Calculated properties

Within DFT-r2SCAN, an O atom (bonded to 1 In and 2 Ga; 1.68 Å from the defect) at interstitial H (charge +1; as a hydroxyl; nearest metals Ga at 2.4 Å, Ga at 2.5 Å, In at 2.7 Å, Ga at 2.8 Å and In at 3.5 Å) in a-InGaZnO4 (low density, 5.53 g/cc) (remark: not checked against measurements; a learned potential made the glass; without the cell's charged background, about 0.2 eV higher per unit of positive charge; with the core hole its sign may differ) is found to have an initial-state O 1s binding energy relative to the average for oxygen in the defect-free film of 0.62 eV and an O 1s BE shift (initial state only, same atom, defective minus pristine) of 0.70 eV.

the conversion of adsorbed MoO2Br2 and adsorbed silicon into adsorbed MoO2Br and adsorbed SiBr on Mo(111) was studied in harmonic transition-state theory on RPBE//rev-vdW-DF2 (remark: a reactant or product has no intact minimum), where its log₁₀(k1/s⁻¹), forward step, per site with θ = 1 for each adsorbed reactant, T = 200 °C equals 3.6, its log₁₀(k1/s⁻¹), forward step, per site with θ = 1 for each adsorbed reactant, T = 300 °C equals 5.1 and its log₁₀(k1/s⁻¹), forward step, per site with θ = 1 for each adsorbed reactant, T = 400 °C equals 6.2.

A surface Al atom (bonded to 5 O, and to O of the adsorbate; 2.0 Å below the adsorbate-free surface's top heavy atom) beside intact adsorbed RuCpEt(CO)2 on a-Al2O3 functionalized with OH at 7.2 groups/nm² (coverage 0.90 per nm²) was studied in r²SCAN ΔSCF on r²SCAN+rVV10 geometries (remark: its lab check passed, but had no case like this; one small patch, and a learned potential made the glass; the surface is metastable, as it has a lower form), where its ΔEB(Al 2p3/2) relative to the substrate line equals 0.84 eV, its initial-state contribution to the substrate-referenced aluminum 2p3/2 binding-energy shift equals 0.74 eV and its final-state contribution to the Al 2p3/2 core-level shift relative to the substrate peak equals 0.10 eV.

The reaction [C6H5O3P]H* + MoCl5 → [C6H5O3P]MoCl4* + HCl at a full inhibitor layer of phenylphosphonic acid (bound by PhPO3H2 + OH* → PC6H6O3* + H2O; 3.4 per nm²) on amorphous SiO2 with 4.1 OH per 100 Å² of surface (1.45 nm² cell, gas at 10 Pa) was studied in transition-state theory on rev-vdW-DF2//r²SCAN+rVV10 (remark: not checked against measurements; a chelated product may be lower; from a constrained structure, not a true saddle; one patch of a glass that a learned potential made; the products lie above the transition state; the slab has a lower form; with estimated vibrations), where its log10 of the site-normalized net reaction rate in s⁻¹ at 250 °C, with competing channels neglected equals -5.8, its log10 of the site-normalized net reaction rate in s⁻¹ at 400 °C, with competing channels neglected equals -4.2 and its log10 of the site-normalized net reaction rate in s⁻¹ at 550 °C, with competing channels neglected equals -3.1.

Within r²SCAN+rVV10, initially bare Ru(10-10), after adsorbing 13.1 O per nm² (0.92 nm² cell) (remark: r2SCAN+rVV10's magnetism here may be an artefact; this method missed its lab check on level shifts) is found to have a work function of 6.99 eV and a work function change relative to the unmodified surface of 2.13 eV.

The reaction SiHCl(g) + H* → SiH2Cl* (insertion in a surface bond) at a surface Si atom on hydrogen-terminated Si(110) surface (1.25 nm² cell) was studied in ωB97M-V//r²SCAN+rVV10 (remark: not checked against measurements), where its adsorption energy before reaction (negative if bound) equals -0.55 eV and its reaction energy from separated reactants to product equals -2.20 eV.

Fe incorporated on the Hf sublattice in m-HfO2 (charge -1, spin 5/2, about C1 symmetry, nucleus: Hf with 7 O at 2.02 to 2.26 Å, 3.81 Å from the atom with the most spin) was studied in PBEsol on HSE06 geometries, where its ∫(ρ↑ − ρ↓) dV over the atom's Voronoi cell equals 0.013 electrons.

The reaction Si-C + CH3OH → Si-OCH3 + H-C of one molecule with one Si-C bond in Si36N22C28H54 model of a-SiCN:H at 39 at% H (at one 1.87 Å bond picked as typical, with the attacked Si bonded to 1 N and 3 C, and the leaving C to 2 H and 2 Si at angles of 105°, 113° and 117° to the bond, in the product) was studied in r²SCAN+rVV10 (remark: the glass is a bond-switching model), where its Si–C distance for the scissile bond (attacked to departing atom) equals 3.38 angstrom, its distance between the attacked Si and the O of the molecule equals 1.65 angstrom, its d(O_molecule–H_transferred) equals 2.45 angstrom and its distance between the leaving C and the transferred H equals 1.08 angstrom.

A C atom (in C4F5; bonded to 2 C and F; C-C 1.35 to 1.43 Å, C-F 1.36 Å) of reacted hexafluorobutadiene (split into C4F5 (on N) and F (on Si)) on non-crystalline Si3N4 functionalized with NH2 at 4.3 groups/nm² and NH at 4.3 groups/nm² (coverage 0.86 per nm²) was studied in PBEsol ΔSCF on r²SCAN+rVV10 geometries (remark: not checked against measurements; one small patch, and a learned potential made the glass; the surface is metastable, as it has a lower form; other products may be lower), where its core-level C 1s binding-energy shift (relative to C bonded to 2 C and F in gaseous C4F6) equals -3.57 eV.

the first intermediate species in the splitting of the Ga–Sb linkage of Ga(OH)2(H2O)–SbH2 (a molecular cluster model of GaSb) by HCl attack in water (3 further explicit waters, etchant at 1 mol/L, its parts already together, a path on which the metal first binds the new group; at this point: with the bond whole and a new group other than water on the metal) was studied in ωB97M-V/SMD//B3LYP-D4, where its WBI of the Ga–Sb bond to the leaving group equals 0.99, its IAO atomic charge at the Ga centre equals 0.82 e, its IAO partial charge of the leaving antimony atom equals 0.16 e and its Ga-Cl WBO (newly formed bond) equals 0.79.

Within r²SCAN + spin-orbit coupling + Boltzmann transport with a constant mean free path, Al7Ag2Ca3 (R-3m) (r2SCAN structure) (remark: the same calculation in r2SCAN missed its lab check; the mean Hall coefficient's sign depends on the scattering that is assumed) is found to have a weak-field ordinary Hall coefficient at 295 K with the magnetic field along the a axis of -0.874 ×10⁻¹⁰ m³/C, an ordinary Hall resistivity per unit field ρH/B at 295 K for weak B along c (negative for electron-like conduction) of 1.62 ×10⁻¹⁰ m³/C and a 295 K ordinary Hall coeff. (low field, avg. over directions, − for electrons, + for holes) of -0.044 ×10⁻¹⁰ m³/C.

HCN(ads) → CN(ads) + H(ads) on hexagonal MoSi2(10-11) (Si termination) was studied in RPBE//rev-vdW-DF2 (remark: not checked against measurements; the surface itself rearranges), where its reaction energy relative to isolated adsorbed species, without coadsorbate interactions equals 0.13 eV.